Calculated properties

V_O near the orthorhombic HfO2(100)/amorphous SiO2 interface (4.6 Å from interface 2 in a-SiO2, coordinated by 2 Si) was studied in DFT-HSE06 (remark: one site in one model; not converged with the cell's size; this method missed its lab check), where its E(+2/0) − Ev, orthorhombic HfO2 equals 2.20 eV, its (+2/0) transition level below the conduction band minimum of orthorhombic HfO2 equals 3.84 eV, its thermodynamic transition level ε(+2/0) relative to the valence band maximum of amorphous SiO2 equals 2.69 eV and its conduction band minimum of amorphous SiO2 minus the (+2/0) charge transition level equals 4.78 eV.